{"compound": "zinc-blende silicon carbide", "system": "Hf on the C site (HfC), relaxed off-site Hf, interstitial–vacancy-like configuration, defect charge +2, excluding scattering by free electrons and holes", "method": "PBEsol (partly with r2SCAN force constants) + T-matrix and Boltzmann transport", "remark": "the same calculation in r2SCAN missed its lab check on dopants that give free carriers; the defect's scattering is probably a little low; may not be converged in the phonon mesh; from a small supercell, whose images affect the defect strongly", "threshold defect concentration (lowering the lattice thermal conductivity at 300 K by 10%) [cm⁻³]": 7.7e+17, "threshold defect concentration (lowering the lattice thermal conductivity at 300 K by 50%) [cm⁻³]": 1.6e+19}